Simulation summary

We ran r²SCAN+rVV10 on the reaction AlHMe2 → AlMe2* + H* (dissociative adsorption) on clean Ir(111) (1.02 nm² cell) (remark: the saddle covers only a later part of the step; the saddle may be that of another motion) and found that its Bader charge on the reacting Ir atom in the transition state is -0.38 e, its Bader charge on the reacting Al atom in the transition state is 2.25 e and its Bader charge on the reacting H atom in the transition state is -0.22 e.